1. tetragonal PtTl2 [I4/mcm, no. 140], r2SCAN-relaxed structure: r2SCAN + SOC + Boltzmann transport with a constant mean free path (remark: not checked against measurements) transverse orbital magnetoresistance Δρ/ρ (averaged over three axes, with field times mean free path at 100 T nm) 2.0 %, transverse orbital magnetoresistance Δρ/ρ (averaged over three axes, with field times mean free path at 1000 T nm) 65 %, longitudinal orbital magnetoresistance Δρ/ρ (averaged over three axes, with field times mean free path at 100 T nm) 0.92 %, longitudinal orbital magnetoresistance Δρ/ρ (averaged over three axes, with field times mean free path at 1000 T nm) 18 %
2. tetragonal TlCu2Te2 [I4/mmm, no. 139], r2SCAN-relaxed structure: r2SCAN + Boltzmann transport with a constant mean free path (remark: not checked against measurements) transverse orbital magnetoresistance Δρ/ρ (averaged over three axes, with field times mean free path at 100 T nm) 1.1 %, transverse orbital magnetoresistance Δρ/ρ (averaged over three axes, with field times mean free path at 1000 T nm) 43 %, longitudinal orbital magnetoresistance Δρ/ρ (averaged over three axes, with field times mean free path at 100 T nm) 0.79 %, longitudinal orbital magnetoresistance Δρ/ρ (averaged over three axes, with field times mean free path at 1000 T nm) 25 %
3. orthorhombic LaNi2Al3 [Cmcm, no. 63], DFT structure at the r2SCAN level, a axis longest and c shortest: PBEsol + Boltzmann transport with a constant mean free path (remark: not checked against measurements) transverse orbital magnetoresistance Δρ/ρ (averaged over three axes, with field times mean free path at 100 T nm) 2.3 %, transverse orbital magnetoresistance Δρ/ρ (averaged over three axes, with field times mean free path at 1000 T nm) 55 %, longitudinal orbital magnetoresistance Δρ/ρ (averaged over three axes, with field times mean free path at 100 T nm) 1.4 %, longitudinal orbital magnetoresistance Δρ/ρ (averaged over three axes, with field times mean free path at 1000 T nm) 22 %
4. monoclinic zirconium tritelluride [P2_1/m, no. 11], structure optimized with r2SCAN, axes chosen so that c > a > b: r2SCAN + SOC + Boltzmann transport with a constant mean free path (remark: not checked against measurements; without dispersion, so weakly bound layers or chains may lie too far apart) transverse orbital magnetoresistance Δρ/ρ (averaged over three axes, with field times mean free path at 100 T nm) 1.5 %, transverse orbital magnetoresistance Δρ/ρ (averaged over three axes, with field times mean free path at 1000 T nm) 49 %, longitudinal orbital magnetoresistance Δρ/ρ (averaged over three axes, with field times mean free path at 100 T nm) 0.82 %, longitudinal orbital magnetoresistance Δρ/ρ (averaged over three axes, with field times mean free path at 1000 T nm) 14 %
5. trigonal platinum ditelluride [P-3m1, no. 164], r2SCAN-relaxed structure: LAK + Boltzmann transport with a constant mean free path (remark: not checked against measurements; without dispersion, so weakly bound layers or chains may lie too far apart) transverse orbital magnetoresistance Δρ/ρ (averaged over three axes, with field times mean free path at 100 T nm) 1.9 %, transverse orbital magnetoresistance Δρ/ρ (averaged over three axes, with field times mean free path at 1000 T nm) 68 %, longitudinal orbital magnetoresistance Δρ/ρ (averaged over three axes, with field times mean free path at 100 T nm) 1.4 %, longitudinal orbital magnetoresistance Δρ/ρ (averaged over three axes, with field times mean free path at 1000 T nm) 50 %
6. hexagonal Na2AuSn3 [P6_3/mmc, no. 194], r2SCAN-relaxed structure: HSE06 + Boltzmann transport with a constant mean free path (remark: not checked against measurements) transverse orbital magnetoresistance Δρ/ρ (averaged over three axes, with field times mean free path at 100 T nm) 7.6 %, transverse orbital magnetoresistance Δρ/ρ (averaged over three axes, with field times mean free path at 1000 T nm) 160 %, longitudinal orbital magnetoresistance Δρ/ρ (averaged over three axes, with field times mean free path at 100 T nm) 3.9 %, longitudinal orbital magnetoresistance Δρ/ρ (averaged over three axes, with field times mean free path at 1000 T nm) 45 %
7. Pd3Tl2Se2 [R-3m], r2SCAN structure: HSE06 + Boltzmann transport with a constant mean free path (remark: not checked against measurements) transverse orbital magnetoresistance Δρ/ρ (averaged over three axes, with field times mean free path at 100 T nm) 3.5 %, transverse orbital magnetoresistance Δρ/ρ (averaged over three axes, with field times mean free path at 1000 T nm) 90 %, longitudinal orbital magnetoresistance Δρ/ρ (averaged over three axes, with field times mean free path at 100 T nm) 2.0 %, longitudinal orbital magnetoresistance Δρ/ρ (averaged over three axes, with field times mean free path at 1000 T nm) 39 %
8. cubic ScAu [Pm-3m, no. 221], r2SCAN-relaxed structure: HSE06 + Boltzmann transport with a constant mean free path (remark: not checked against measurements; the lattice has imaginary phonons at 295 K in one or more functionals) transverse orbital magnetoresistance Δρ/ρ (averaged over three axes, with field times mean free path at 100 T nm) 0.86 %, transverse orbital magnetoresistance Δρ/ρ (averaged over three axes, with field times mean free path at 1000 T nm) 18 %, longitudinal orbital magnetoresistance Δρ/ρ (averaged over three axes, with field times mean free path at 100 T nm) 0.18 %, longitudinal orbital magnetoresistance Δρ/ρ (averaged over three axes, with field times mean free path at 1000 T nm) 3.6 %
9. monoclinic Y5S7 [C2/m, no. 12], r²SCAN geometry, b < c < a setting: LAK + Boltzmann transport with a constant mean free path (remark: not checked against measurements) transverse orbital magnetoresistance Δρ/ρ (averaged over three axes, with field times mean free path at 100 T nm) 0.84 %, transverse orbital magnetoresistance Δρ/ρ (averaged over three axes, with field times mean free path at 1000 T nm) 45 %, longitudinal orbital magnetoresistance Δρ/ρ (averaged over three axes, with field times mean free path at 100 T nm) 0.18 %, longitudinal orbital magnetoresistance Δρ/ρ (averaged over three axes, with field times mean free path at 1000 T nm) 7.5 %
10. tetragonal lanthanum aluminum germanide [I4_1md, no. 109], r2SCAN-relaxed structure: HSE06 + Boltzmann transport with a constant mean free path (remark: not checked against measurements; its Fermi surface is small, so slight doping could change this greatly; this method found a gap on its coarse mesh, which may be false) transverse orbital magnetoresistance Δρ/ρ (averaged over three axes, with field times mean free path at 100 T nm) 14 %, transverse orbital magnetoresistance Δρ/ρ (averaged over three axes, with field times mean free path at 1000 T nm) 380 %, longitudinal orbital magnetoresistance Δρ/ρ (averaged over three axes, with field times mean free path at 100 T nm) 3.0 %, longitudinal orbital magnetoresistance Δρ/ρ (averaged over three axes, with field times mean free path at 1000 T nm) 22 %
11. trigonal Ni2Ga3 [P-3m1, no. 164], r2SCAN-relaxed structure: HSE06 + Boltzmann transport with a constant mean free path (remark: not checked against measurements) transverse orbital magnetoresistance Δρ/ρ (averaged over three axes, with field times mean free path at 100 T nm) 0.79 %, transverse orbital magnetoresistance Δρ/ρ (averaged over three axes, with field times mean free path at 1000 T nm) 25 %, longitudinal orbital magnetoresistance Δρ/ρ (averaged over three axes, with field times mean free path at 100 T nm) 0.36 %, longitudinal orbital magnetoresistance Δρ/ρ (averaged over three axes, with field times mean free path at 1000 T nm) 7.7 %
12. orthorhombic PdSn3 [Cmce, no. 64], r²SCAN geometry, b < c < a setting: LAK + Boltzmann transport with a constant mean free path (remark: not checked against measurements) transverse orbital magnetoresistance Δρ/ρ (averaged over three axes, with field times mean free path at 100 T nm) 4.8 %, transverse orbital magnetoresistance Δρ/ρ (averaged over three axes, with field times mean free path at 1000 T nm) 84 %, longitudinal orbital magnetoresistance Δρ/ρ (averaged over three axes, with field times mean free path at 100 T nm) 2.5 %, longitudinal orbital magnetoresistance Δρ/ρ (averaged over three axes, with field times mean free path at 1000 T nm) 30 %
13. Ti2InC MAX phase, r2SCAN-relaxed structure: HSE06 + Boltzmann transport with a constant mean free path (remark: not checked against measurements) transverse orbital magnetoresistance Δρ/ρ (averaged over three axes, with field times mean free path at 100 T nm) 0.85 %, transverse orbital magnetoresistance Δρ/ρ (averaged over three axes, with field times mean free path at 1000 T nm) 36 %, longitudinal orbital magnetoresistance Δρ/ρ (averaged over three axes, with field times mean free path at 100 T nm) 0.10 %, longitudinal orbital magnetoresistance Δρ/ρ (averaged over three axes, with field times mean free path at 1000 T nm) 1.8 %
14. tetragonal HfAg [P4/nmm, no. 129], r2SCAN-relaxed structure: LAK + Boltzmann transport with a constant mean free path (remark: not checked against measurements) transverse orbital magnetoresistance Δρ/ρ (averaged over three axes, with field times mean free path at 100 T nm) 0.79 %, transverse orbital magnetoresistance Δρ/ρ (averaged over three axes, with field times mean free path at 1000 T nm) 24 %, longitudinal orbital magnetoresistance Δρ/ρ (averaged over three axes, with field times mean free path at 100 T nm) 0.32 %, longitudinal orbital magnetoresistance Δρ/ρ (averaged over three axes, with field times mean free path at 1000 T nm) 8.6 %
15. hexagonal ScAuSi [P-6m2, no. 187], r2SCAN-relaxed structure: HSE06 + Boltzmann transport with a constant mean free path (remark: not checked against measurements) transverse orbital magnetoresistance Δρ/ρ (averaged over three axes, with field times mean free path at 100 T nm) 1.2 %, transverse orbital magnetoresistance Δρ/ρ (averaged over three axes, with field times mean free path at 1000 T nm) 96 %, longitudinal orbital magnetoresistance Δρ/ρ (averaged over three axes, with field times mean free path at 100 T nm) 0.068 %, longitudinal orbital magnetoresistance Δρ/ρ (averaged over three axes, with field times mean free path at 1000 T nm) 1.5 %
16. cubic Sc4Ir7Ge6 [Im-3m, no. 229], r2SCAN-relaxed structure: r2SCAN + SOC + Boltzmann transport with a constant mean free path (remark: not checked against measurements) transverse orbital magnetoresistance Δρ/ρ (averaged over three axes, with field times mean free path at 100 T nm) 0.51 %, transverse orbital magnetoresistance Δρ/ρ (averaged over three axes, with field times mean free path at 1000 T nm) 21 %, longitudinal orbital magnetoresistance Δρ/ρ (averaged over three axes, with field times mean free path at 100 T nm) 0.33 %, longitudinal orbital magnetoresistance Δρ/ρ (averaged over three axes, with field times mean free path at 1000 T nm) 10 %